Calculated properties

Within DFT-r2SCAN, substitutional W on Ru sites at the Σ3 (112)[1-10] STGB in CsCl-structured RuAl (4.59 solutes per nm² of boundary) (remark: the solute changed the boundary's structure) is found to have a shortest W-Ru distance of 2.41 Å, a shortest W-Al distance of 2.59 Å, a Bader charge of the W solute of -0.44 e and an expansion normal to the boundary, relative to the clean one of 0.10 Å.

Within DFT-r2SCAN, W at the (11-21)[1-100] symmetric tilt grain boundary in hcp Ru (substituting for Ru, 1.19 solute atoms per nm²) is found to have a shortest W-Ru distance of 2.55 Å, a Bader charge of the W solute of 0.91 e and an expansion normal to the boundary, relative to the clean one of 0.01 Å.